subsurface H interstitial in Pd(111) (most favorable subsurface site in the top 2.15 Å for the most weakly adsorbed atom at a coverage of 10.1 H atoms per nm² (6 per supercell), the rest left on the surface) was studied in RPBE on rescaled rev-vdW-DF2 geometries (remark: the same calculation in rev-vdW-DF2 missed its lab check on pure metals), where its energy relative to H on the surface equals 0.33 eV.
subsurface H interstitial in Mo(100) (8 H adatoms per cell (10.1 nm⁻²), the most weakly bound one moved to its preferred site between 2.15 and 4.3 Å deep while the rest remain adsorbed) was studied in r²SCAN+rVV10 on rescaled rev-vdW-DF2 geometries (remark: the same calculation in rev-vdW-DF2 missed its lab check on pure metals), where its energy relative to H on the surface equals 1.09 eV.
Within RPBE on rescaled rev-vdW-DF2 geometries, H at a subsurface interstitial site of the N-terminated ε-phase TaN(10-11) surface (most favorable subsurface site in the top 2.15 Å for the most weakly adsorbed atom at a coverage of 9.5 H atoms per nm² (8 per supercell), the rest left on the surface) (remark: the same calculation in rev-vdW-DF2 missed its lab check on pure metals) is found to have an energy relative to H on the surface of 0.91 eV.